r2SCAN+SOC gives TaNb3As4Se4 (C2) a DOS within ~0.4 eV of E_F of 0.542 states/eV per atom.

r²SCAN gives a lead substitutional on molybdenum (site 2 of 3) in Mo7Nb9 (Pm-3m) (1 in 14) a DOS within ~0.4 eV of E_F of 0.708 states/eV per atom.

r2SCAN+rVV10 gives Co substituting for Pd in PdSn5 (Fmmm) (1 in 4) a DOS within ~0.4 eV of E_F of 0.466 states/eV per atom.

LDA predicts that Al9NbTiW (Cm) has a DOS within ~0.4 eV of E_F of 0.286 states/eV per atom.

r²SCAN predicts that Al9Ir3MoPt3W8 (P1) has a DOS within ~0.4 eV of E_F of 0.680 states/eV per atom and a Mo3IrPtAl3–W3IrPtAl3 mixing energy (P3 endmembers as reference) of 0.662 meV/atom.

r2SCAN+SOC predicts that a scandium substitutional on hafnium (site 2 of 2) in C6Hf3NbTa2 (P-3m1) (1 in 9) has a DOS within ~0.4 eV of E_F of 0.260 states/eV per atom.

r²SCAN predicts that a neutral vacancy on the zinc sublattice (8-fold site) in Au4Ca2SnZn3 (P-4m2) (30-atom cell) has a DOS within ~0.4 eV of E_F of 0.389 states/eV per atom.

r2SCAN+D3(BJ) predicts that Mo3S10Ti2 (Cm) has a DOS within ~0.4 eV of E_F of 0.298 states/eV per atom.

r²SCAN gives a silicon substitutional on germanium (4-fold site) in Ge3La2SnZn4 (C222) (1 in 9) a DOS within ~0.4 eV of E_F of 0.366 states/eV per atom.

GGA-PBEsol predicts that Ti4VGe3 (C2/c) has a DOS within ~0.4 eV of E_F of 0.865 states/eV per atom.

r²SCAN gives a neutral Pt vacancy in PtAu3Ag4 (P-1) (32-atom cell) a DOS within ~0.4 eV of E_F of 0.304 states/eV per atom.

r²SCAN gives a neutral vacancy on the tungsten sublattice in C2CrNb2W (P4mm) (24-atom cell) a DOS within ~0.4 eV of E_F of 0.456 states/eV per atom.